DFT results

HSE06 on r2SCAN geometries run on amorphous InGaZnO4 (cooled at 270 K/ps), O atom (bonded to 1 In, 1 Ga and 2 Zn at 1.89 to 2.37 Å), defect-free, quenched sample 5 (remark: such values missed their lab check; a learned potential made the glass; the sign means little, as η is near 1) finished: ¹⁷O quadrupolar coupling constant C_Q = -1.68 MHz